| Crystal | Space group | Case | Functional | Remark | Volume [Å³ per atom] |
|---|---|---|---|---|---|
| FeMn | P6mm | - | PBEsol | doubtful | 10.2 |
| HfBe2 | P6/mmm | +2.25% uniaxial strain along [11-20] | HSE12s | - | 13.2 |
| CoCl3 | R-3 | - | rev-vdW-DF2 | - | 19.7 |
| Y2C3 | I-43d | -2% uniaxial strain along [110] | PET-OMat-S (machine-learned potential) | - | 13.9 |